crystal; system; method; remark; result
otherwise H-passivated Si(001)-2×1 surface; reaction GeH3CH3(g) → GeH2CH3* + H* (dissociative adsorption) at the two atoms of one dimer (bare Si and bare Si), 2.36 nm² cell; transition-state theory on HSE06-D3(BJ)//r²SCAN+rVV10; r2SCAN+rVV10 missed its lab check on barriers; "log10 of the rate of crossing the barrier in s⁻¹ (from the gas at 1 Torr, per free site, 400 °C) 3.7; log10 of the rate of crossing the barrier in s⁻¹ (from the gas at 1 Torr, per free site, 600 °C) 3.3; log10 of the rate of crossing the barrier in s⁻¹ (from the gas at 1 Torr, per free site, 800 °C) 3.1; log10 of the rate of crossing the barrier in s⁻¹ (from the gas at 1 Torr, per free site, 1000 °C) 2.9; log10 of the rate constant of crossing the barrier in s⁻¹ (from the adsorbed state, 400 °C) 10.0; log10 of the rate constant of crossing the barrier in s⁻¹ (from the adsorbed state, 600 °C) 10.4"
α-quartz SiO2(0001) surface with 9.7 F atoms/nm²; etch step (*O)2SiF2 + CH3F(g) → (*O)SiF3 + *OCH3 (CH3F breaking the Si-O back bond), 1.44 nm² cell; transition-state theory on HSE06-D3(BJ)//r²SCAN+rVV10 with a ωB97M-V cluster correction; r2SCAN+rVV10 missed its lab check on barriers; "log10 of the rate of crossing the barrier in s⁻¹ (from the gas at 1 Torr, per free site, 25 °C) -44.9; log10 of the rate of crossing the barrier in s⁻¹ (from the gas at 1 Torr, per free site, 250 °C) -25.1; log10 of the rate of crossing the barrier in s⁻¹ (from the gas at 1 Torr, per free site, 600 °C) -14.3; log10 of the rate constant of crossing the barrier in s⁻¹ (from the adsorbed state, 25 °C) -37.5; log10 of the rate constant of crossing the barrier in s⁻¹ (from the adsorbed state, 250 °C) -16.8"
Si0.5Ge0.5(100)-(2×1), with one Cl on each dimer atom; "etch step (*Ge)2GeCl2 + HCl(g) → (*Ge)GeCl3 + *GeH (HCl breaking the Ge-Ge back bond; once the site has reacted with 1 Cl2), at a site where one Ge atom starts bonded to Cl at 2.14, Cl at 2.25, Ge at 2.43, Ge at 2.53 Å, 1.22 nm² cell"; transition-state theory on RPBE//r²SCAN+rVV10; "r2SCAN+rVV10 missed its lab check on barriers; includes the strain of a crowded layer; one random arrangement of the alloy"; "log10 of the rate of crossing the barrier in s⁻¹ (from the gas at 1 Torr, per free site, 25 °C) -17.6; log10 of the rate of crossing the barrier in s⁻¹ (from the gas at 1 Torr, per free site, 250 °C) -8.5; log10 of the rate of crossing the barrier in s⁻¹ (from the gas at 1 Torr, per free site, 600 °C) -3.6; log10 of the rate constant of crossing the barrier in s⁻¹ (from the adsorbed state, 25 °C) -10.4"